{"compound": "wurtzite AlN", "space_group": "P63mc", "system": "Si on Al's site next to a vacancy of Al, charge +1, spin 3/2, about C1 symmetry, nucleus: Al with 4 N at 1.87 to 1.89 Å, 1.87 Å from the atom with the most spin", "method": "HSE06 hybrid DFT", "remark": "the ground state is unsure; the isotropic part lacks core polarization", "smallest-magnitude principal value of the ²⁷Al hyperfine tensor [MHz]": -8.89, "principal ²⁷Al hyperfine coupling of second-largest magnitude [MHz]": -10.0, "²⁷Al principal hyperfine constant Aii (largest in magnitude) [MHz]": -10.1}